{"formula": "La2Pd4ZnSb3", "sg": "P-4m2", "xc": "r2SCAN", "ρλ along the worst axis [×10⁻¹⁶ Ω m²]": 32.5}
{"formula": "Hf2Mn3Ga", "sg": "P63/mmc, No. 194", "xc": "r2SCAN", "occupation n_5d per Hf atom": 3.1, "barycentre of the filled part of the Hf 5d band referenced to the Fermi energy [eV]": -1.81, "occupation n_3d per Mn atom": 5.6, "barycentre of the filled part of the Mn 3d band referenced to the Fermi energy [eV]": -2.50, "occupation n_4s per Ga atom": 1.2, "barycentre of the filled part of the Ga 4s band referenced to the Fermi energy [eV]": -7.18}